Computed values

crystal, symmetry, case, functional, total magnetic moment per atom [Bohr magnetons per atom]
Fe₂Pd₂Ni₃, "C2/m, monoclinic", under biaxial strain of +1.6% in the (001) plane, SOGGA, 1.2